DFT results

Q: What does GGA-PBEsol give for PdSn4 (100) (P4/nbm, no. 125) (12.9 Å film)?
A: The surface energy is 0.8 J/m².

Q: What does LDA give for the (100) surface of SrPdCuGe2 (I-4m2) (4.3 Å film) (remark: doubtful: it includes the strain energy of another functional's geometry)?
A: The surface energy is 1.1 J/m².